Simulation summary

Compound; Symmetry; Theory; Remark; Result
cerium ytterbium oxide CeYb4O5; I4/m; r²SCAN; -; "largest atomic moment 0.89 μB; magnetisation 0.09 T; size of the spin polarisation at Fermi level 14 %; lead of parallel spins over the best other order -4 meV per magnetic atom"
gadolinium zinc bromide GdZnBr5; I-4; r²SCAN; -; "largest atomic moment 6.97 μB; magnetisation 0.00 T; lead of parallel spins over the best other order -1 meV per magnetic atom"
CrH; P63/mmc; r²SCAN; -; "largest atomic moment 2.34 μB; magnetisation 0.00 T; size of the spin polarisation at Fermi level 0.0 %; lead of parallel spins over the best other order -186.4 meV per magnetic atom"
silver molybdenum fluoride Ag3Mo3F22; P4/m; r2SCAN+U; -; "largest atomic moment 0.33 μB; magnetisation 0.02 T; size of the spin polarisation at Fermi level 100 %; lead of parallel spins over the best other order 10 meV per magnetic atom"
uranium osmium phosphide UOs2P2; I4/mmm; r²SCAN; -; "largest atomic moment 2.11 μB; magnetisation 0.00 T; size of the spin polarisation at Fermi level 0.0 %; lead of parallel spins over the best other order -112 meV per magnetic atom"
RaRu2O6; P-31m; r²SCAN; -; "largest atomic moment 1.60 μB; magnetisation 0.50 T"
Tl5CrCl8; Cmmm; r2SCAN+U+rVV10; -; "largest atomic moment 2.73 μB; magnetisation 0.00 T; lead of parallel spins over the best other order -1 meV per magnetic atom"
KLiPt3; P-6m2; PBE; -; "largest atomic moment 0.20 μB; magnetisation 0.07 T; size of the spin polarisation at Fermi level 57 %; lead of parallel spins over the best other order 4 meV per magnetic atom"
lanthanum manganese carbide LaMnC; P42/nnm; r²SCAN; -; "largest atomic moment 3.02 μB; magnetisation 0.00 T; size of the spin polarisation at Fermi level 0.0 %; lead of parallel spins over the best other order -29 meV per magnetic atom"
MnMo2I8; C2/m; r2SCAN+U+rVV10; the magnetic order is undecided; "largest atomic moment 4.49 μB; magnetisation 0.00 T; lead of parallel spins over the best other order -80 meV per magnetic atom"
CsZnFeF6; Imma; r2SCAN+U; -; "largest atomic moment 4.07 μB; magnetisation 0.00 T; lead of parallel spins over the best other order -35.2 meV per magnetic atom"
copper manganese oxide Cu7Mn2O8; P-1; r²SCAN; -; "largest atomic moment 3.11 μB; magnetisation 0.00 T; lead of parallel spins over the best other order -34 meV per magnetic atom"